| formula | symmetry | system | method | remark | result |
|---|---|---|---|---|---|
| SrInAlTe4 | I222 | - | HSE06 hybrid DFT | - | theoretical minimum direct energy gap 2.00 eV; theoretical band-gap energy (incl. SOC) 1.59 eV |
| (001) SrRhPb surface | C2/m | - | r2SCAN meta-GGA | - | WF 2.6 eV |
| GaGeO3 | P-31m | Va_O^{×} | HSE06 hybrid DFT | - | change in total supercell magnetisation on introducing a vacancy 0.00 μB |
| Bi2O2(SO4) | C2/c | Cr_Bi | the study of a defect (r2SCAN, against HSE06's band edges) | - | defect formation energy at mid-gap under the most favorable growth conditions 1.54 eV |
| Sc16Ge15RuO56 | R-3m | - | r2SCAN meta-GGA | - | crystal density 5.23 g cm⁻³; energy above the lowest-energy combination of other phases 8 meV atom⁻¹; cohesive energy 6.01 eV atom⁻¹ |
| (112) Nb3Mo surface | P4/mmm | - | r2SCAN meta-GGA | - | WF 3.7 eV |
| Mn7As10O18Br8 | P-1 | scheme: MBD-FI, parts: layers | HSE06 without dispersion (on r2SCAN+U+rVV10's structures) | - | exfoliation energy E_exf at the HSE06 level with no vdW term -0.9 meV/Å² |
| Hf3SnC | Cmcm | - | r2SCAN+rVV10 | - | magnetic moment per atom 0.0 μB per atom |
| ZrCuGe | Pnma | - | r2SCAN meta-GGA | - | ΔH_f -0.6 eV atom⁻¹ |
| Fe5Ni6Ga | Immm | - | r2SCAN meta-GGA | - | shear modulus 80 GPa; tensile modulus 209 GPa |
| Bi16MgNi7O48 | C2/m | - | r2SCAN+U | the magnetic order is undecided | magnetic moment per atom 0.0 μB per atom |
| Mg4TeSe2S | Pmn21 | ion: Mn2+, site: Mg | r2SCAN+U, scaled to measurement | - | Mn²⁺ emission energy (r2SCAN+U) 2.297 eV |